| Compound | Symmetry | Case | Functional | Remark | Result |
|---|---|---|---|---|---|
| Ag | Fm-3m, #225 | O interstitial (O_i), ground-state configuration, O adjacent to 6 Ag, O2 gas as the O reservoir | PBEsol on rescaled r2SCAN geometries | the same calculation in r2SCAN missed its lab check on heats of solution | E_sol (no ZPE) 0.28 eV; solution energy E_sol with r²SCAN ZPE 0.29 eV |
| standard-density a-SiO2 network prepared by the bond-switch technique | - | one Kr atom, most favorable site in one cell, center to nearest glass atom 3.21 Å before insertion, shortest contact after insertion 3.26 Å for Kr–O | r2SCAN+rVV10 | not checked against measurements; the glass is a bond-switching model | binding energy of the dissolved species in the host (free gas as zero, negative if bound) -0.29 eV; change in zero-point energy on dissolution 0.01 eV |
| CTa | Fm-3m, #225 | Mn interstitial (Mn_i) | r2SCAN | not checked against measurements | heat of solution of Mn from bulk manganese 6.13 eV |
| interstitially incorporated Ru in amorphous Ta3N5 | - | charge state +3, E_F at midgap, averaged over the lowest-energy site of each cell | r2SCAN | not checked against measurements; a learned potential made the glass; the glass settled further in some cells | formation energy with μ_Ru = E(bulk Ru) -0.28 eV; dissolution energy with respect to a free Ru atom -6.55 eV |